{"compound": "SrZnOS", "space_group": "Cmc21", "method": "DFT-r2SCAN", "high-frequency dielectric constant ε_∞": 4.24, "ionic dielectric constant": 5.67, "refractive index": 2.06, "birefringence δ": 0.163, "sub-bandgap reflectance": 0.120, "electronic polarizability [Å³ per formula unit]": 9.67}